Mg_Sc in LaLuSc2O6 [No. 44] (substituted fraction x = 1/6) was studied in r²SCAN+rVV10, where its calculated maximum bandgap in the neighbourhood of the Fermi energy equals 4.524 eV and its calculated ε(lowest unoccupied) − ε(highest occupied) equals 0.000 eV.

The (100) surface of Ca3Ga2Ge2 [Immm] (10.1 Å film) was studied in GGA-PBEsol, where its workfunction equals 3.79 eV.

the HfSeTe (001) surface [No. 216] (10.9 Å thick) was studied in LDA, where its ionization energy equals 5.36 eV.

Within SevenNet-l3i5 (machine-learned potential), HfZr3Ni4Ga2Sb2 [No. 5] is found to have a heat of formation of -0.67 eV/atom.

Within HSE, Ba2ZnAl2 [No. 12] is found to have a density of states within about 0.4 eV of the Fermi energy of 0.624 states/eV per atom.

In_Zn in Cr4ZnC2P [No. 187] (substituted fraction x = 1/4) was studied in HSE, where its density of states within about 0.4 eV of the Fermi energy equals 0.328 states/eV per atom, its DOS spin polarization near E_F equals 5.81 %, its M_tot per cell equals 42.03 μ_B and its highest spin moment of any atom equals 2.754 μ_B.

B_C in Mg2Ti4CN [No. 164] (substituted fraction x = 1/4) was studied in GGA-PBEsol, where its energy of substitution equals 1.44 eV.

the NaAsS2 (001) surface [No. 15] (11.0 Å thick) was studied in GGA-PBEsol, where its ionization energy equals 5.11 eV.